{"formula": "rhombohedral SrSc(BO₃)₂", "sg": "R3̄", "xc": "r²SCAN", "magnetic moment [Bohr magnetons per atom]": 0.10}
{"formula": "orthorhombic KLuMgTe₃", "sg": "Cmcm", "xc": "r²SCAN+rVV10", "average net Bader charge per K atom [e]": 0.82, "average net Bader charge per Lu atom [e]": 1.82, "average net Bader charge per Mg atom [e]": 1.60, "average net Bader charge per Te atom [e]": -1.41}
{"formula": "rhombohedral Na₂CaMnCl₆", "sg": "R3", "xc": "r²SCAN+U+rVV10", "d_NN(Mn–Cl) [Å]": 2.53, "d_NN(Ca–Cl) [Å]": 2.69, "d_NN(Na–Cl) [Å]": 2.70}
{"formula": "triclinic C₇H₆Cl₂N₂S", "sg": "P1̄", "xc": "r²SCAN+rVV10", "C 2p PDOS per atom integrated over occupied states": 2.6, "barycentre of the filled part of the C 2p band referenced to the valence band edge E_v [eV]": -5.39, "H 1s PDOS per atom integrated over occupied states": 0.6, "barycentre of the filled part of the H 1s band referenced to the valence band edge E_v [eV]": -6.98, "N 2p PDOS per atom integrated over occupied states": 3.9, "barycentre of the filled part of the N 2p band referenced to the valence band edge E_v [eV]": -5.92}
{"formula": "RbKMn2Br6", "sg": "C2/c", "xc": "r²SCAN+U+rVV10", "effective mass of electrons [m0]": 0.52}
{"formula": "tetragonal ScPt₆Al", "sg": "P4/mmm", "xc": "r²SCAN", "g(E_F) [per eV per atom]": 0.65}
{"formula": "tetragonal Os₃AlSi₂", "sg": "P4/mmm", "xc": "r²SCAN", "R at λ = 450 nm [%]": 38, "R at λ = 550 nm [%]": 28, "R at λ = 633 nm [%]": 15, "R at λ = 650 nm [%]": 15}
{"formula": "orthorhombic SrRhGa", "sg": "Pnma", "xc": "r²SCAN", "E_form [eV atom⁻¹]": -0.60}